Computed values

With r²SCAN, we obtain for Na4Nb3SbO12 (R3c) a high-frequency dielectric constant of 4.61, a frequency of the lowest-lying optic mode at the zone centre of 84 cm-1, a highest zone-centre vibrational frequency including the LO shift of 920 cm-1 and an average frequency ω_avg of the polar lattice vibrations of 140 cm-1.
With HSE, we obtain for NaN3 (Immm) a high-frequency dielectric constant of 2.22, a frequency of the lowest-lying optic mode at the zone centre of 52 cm-1 and a highest zone-centre vibrational frequency including the LO shift of 2292 cm-1. In experiments on NaN3 (R-3m), the electronic permittivity is 2.2.
With HSE, we obtain for BiTlCs2F6 (Fm-3m) a high-frequency dielectric constant of 2.57, a frequency of the lowest-lying optic mode at the zone centre of -72 cm-1 and a highest zone-centre vibrational frequency including the LO shift of 451 cm-1.
With r²SCAN, we obtain for ErBiO3 (R3c) a high-frequency dielectric constant of 4.92, a frequency of the lowest-lying optic mode at the zone centre of 74 cm-1, a highest zone-centre vibrational frequency including the LO shift of 631 cm-1 and an average frequency ω_avg of the polar lattice vibrations of 134 cm-1.
Calculations on K3BC2N2 (I4/mmm) with r²SCAN yield a high-frequency dielectric constant of 3.58.
With r²SCAN, we obtain for zincblende MgS a high-frequency dielectric constant of 3.76, a frequency of the lowest-lying optic mode at the zone centre of 336 cm-1 and a highest zone-centre vibrational frequency including the LO shift of 433 cm-1. As measured, MgS (rock-salt, Fm-3m) has an electronic permittivity of 5.11.
With r²SCAN, we obtain for ThCN (C2/m) a high-frequency dielectric constant of 6.61.
With r²SCAN, we obtain for CaZn2P2 (P-3m1) a high-frequency dielectric constant of 9.65, a frequency of the lowest-lying optic mode at the zone centre of 92 cm-1, a highest zone-centre vibrational frequency including the LO shift of 342 cm-1 and a Pekar factor 1/ε∞ − 1/ε_0 of 0.0465.
With r²SCAN, we obtain for Sc2Ba3O5S (P4/mmm) a high-frequency dielectric constant of 4.47, a frequency of the lowest-lying optic mode at the zone centre of 60 cm-1 and a highest zone-centre vibrational frequency including the LO shift of 773 cm-1.
With r²SCAN, we obtain for K2Na2Se3S3 (P1) a high-frequency dielectric constant of 5.01.
With HSE, we obtain for Pb5Ta4O15 (C2) a high-frequency dielectric constant of 5.25, a frequency of the lowest-lying optic mode at the zone centre of 21 cm-1 and a highest zone-centre vibrational frequency including the LO shift of 889 cm-1.
Calculations on cubic perovskite CdCsF3 (Pm-3m) with r²SCAN yield a high-frequency dielectric constant of 2.51, a frequency of the lowest-lying optic mode at the zone centre of 84 cm-1 and a highest zone-centre vibrational frequency including the LO shift of 426 cm-1.
Calculations on Ga2S3 (Imm2) with r²SCAN yield a high-frequency dielectric constant of 5.47, a frequency of the lowest-lying optic mode at the zone centre of 87 cm-1 and a highest zone-centre vibrational frequency including the LO shift of 442 cm-1. Experimentally, Ga2S3 (γ, F-43m) has an electronic permittivity of 5.8 (298 K, infrared reflectivity).
With HSE, we obtain for Tl2MgC2O6 (R-3m) a high-frequency dielectric constant of 3.10, a frequency of the lowest-lying optic mode at the zone centre of -110 cm-1 and a highest zone-centre vibrational frequency including the LO shift of 1563 cm-1.
Calculations on BiRbCl2F2 (Cmcm) with r²SCAN yield a high-frequency dielectric constant of 3.24.
With r²SCAN, we obtain for La2BaO4 (Pnma) a high-frequency dielectric constant of 4.22, a frequency of the lowest-lying optic mode at the zone centre of 44 cm-1, a highest zone-centre vibrational frequency including the LO shift of 549 cm-1 and an average frequency ω_avg of the polar lattice vibrations of 112 cm-1.
Calculations on NaOH·H2O (Cc) with r²SCAN yield a high-frequency dielectric constant of 2.15, a frequency of the lowest-lying optic mode at the zone centre of 128 cm-1, a highest zone-centre vibrational frequency including the LO shift of 3762 cm-1 and an average frequency ω_avg of the polar lattice vibrations of 234 cm-1.
With r²SCAN, we obtain for HgRb6S4 (P63mc) a high-frequency dielectric constant of 3.63.
Calculations on SnClF (P4/nmm) with r²SCAN yield a high-frequency dielectric constant of 5.05.
Calculations on ZrNiSr2O6 (R-3) with r²SCAN yield a high-frequency dielectric constant of 7.08, a lowest optical phonon frequency of 27 cm-1, a highest zone-centre vibrational frequency including the LO shift of 799 cm-1, a refractive index for light polarised along the slowest principal axis of 2.66 and a maximum principal value of the zirconium Born effective charge tensor of 7.56 e.
With r²SCAN, we obtain for NaRbSiO3 (Aea2) a high-frequency dielectric constant of 2.33, a frequency of the lowest-lying optic mode at the zone centre of 38 cm-1, a highest zone-centre vibrational frequency including the LO shift of 1074 cm-1 and an average frequency ω_avg of the polar lattice vibrations of 126 cm-1.
Calculations on GaAgGeSe4 (I-4) with r²SCAN yield a high-frequency dielectric constant of 7.10, a frequency of the lowest-lying optic mode at the zone centre of 47 cm-1 and a highest zone-centre vibrational frequency including the LO shift of 290 cm-1.
Calculations on ZnCu2GeS4 (Pc) with r²SCAN yield a high-frequency dielectric constant of 7.79. In experiments on ZnCu2GeS4 (phase not stated), the electronic permittivity is 6.3 (Sellmeier extrapolation to infinite wavelength, spectroscopic ellipsometry).
With r²SCAN, we obtain for AlScMgO4 (R3m) a high-frequency dielectric constant of 3.41, a lowest optical phonon frequency of 147 cm-1, a highest zone-centre vibrational frequency including the LO shift of 811 cm-1 and a Pekar factor 1/ε∞ − 1/ε_0 of 0.209.